{"formula": "Fe12CN2", "sg": "C2/c", "xc": "DFT (r2SCAN)", "magnetization M [μB per atom]": 2.04}
{"formula": "orthorhombic Na2CrO4", "sg": "Cmcm", "case": "(110) surface, no spin", "xc": "DFT (r2SCAN)", "γ_surf [J/m^2]": 0.38}
{"formula": "Na2Sc5AlSn2O2", "sg": "I4/mmm", "xc": "DFT (r2SCAN)", "formation enthalpy [eV atom⁻¹]": -1.38}
{"formula": "AgTa3V2O13", "sg": "P1", "xc": "r²SCAN+rVV10", "atomic volume [Å3/atom]": 14.5}
{"formula": "CaSnTeO6", "sg": "P312", "case": "ion: Mn2+", "xc": "r²SCAN+U, scaled to measurement", "Mn²⁺ luminescence energy from r2SCAN+U [eV]": 2.48}
{"formula": "LiTa4Se8", "sg": "C2/m", "xc": "r²SCAN+rVV10", "bulk modulus B [GPa]": 53}
{"formula": "Ba4Sr3IClF12", "sg": "P-6", "xc": "DFT (r2SCAN)", "formation enthalpy [eV atom⁻¹]": -3.94}
{"formula": "Na3Al14Ge2", "sg": "I4/mmm", "xc": "r²SCAN+rVV10", "mean specific surface energy of the Wulff polyhedron [J/m^2]": 0.54, "proportion of the equilibrium particle surface occupied by the dominant facet type [%]": 59, "ECS flatness": 2.93, "elongation of the Wulff shape": 1, "equilibrium morphology sphericity": 0.76, "formation energy of a 5 nm nanoparticle [eV atom⁻¹]": 0.065}
{"formula": "SrGa2SeS3", "sg": "Fddd", "case": "(110) face", "xc": "DFT (r2SCAN)", "γ_surf [J/m^2]": 0.49}
{"formula": "La2AsF2", "sg": "P-3m1", "xc": "DFT (r2SCAN)", "bulk modulus B [GPa]": 81}
{"formula": "Rb8IrSi45", "sg": "P-4m2", "xc": "DFT (r2SCAN)", "D_calc [g/cm^3]": 3.17, "E_compound − E_competing phases [meV/atom]": 30, "cohesive energy [eV atom⁻¹]": 4.17, "DOS at the Fermi level [per eV per atom]": 0.24}
{"formula": "BaCa5YBi2AlO6", "sg": "Cmcm", "xc": "DFT (r2SCAN)", "D_calc [g/cm^3]": 4.74, "E_compound − E_competing phases [meV/atom]": 42, "cohesive energy [eV atom⁻¹]": 5.28}
{"formula": "CdMn2FeTe4", "sg": "I-42m", "xc": "r²SCAN+rVV10", "D_calc [g/cm^3]": 5.29, "E_compound − E_competing phases [meV/atom]": 68, "cohesive energy [eV atom⁻¹]": 3.27}
{"formula": "C14 MoBe2", "sg": "P63/mmc", "xc": "DFT (r2SCAN)", "root mean square Fermi velocity [10⁵ m/s]": 4.06, "plasma frequency for light polarized along a [eV]": 3.33, "b-axis plasma frequency [eV]": 3.33, "c-axis plasma energy ħω_p [eV]": 4.47}
{"formula": "MoSn16Ge8Si7", "sg": "P-4", "xc": "DFT (r2SCAN)", "magnetization M [μB per atom]": 0.00}
{"formula": "IrPd12Pt12Cu7", "sg": "P4/mmm", "xc": "DFT (r2SCAN)", "modulus of rigidity (G) [GPa]": 68, "Young's modulus E [GPa]": 185}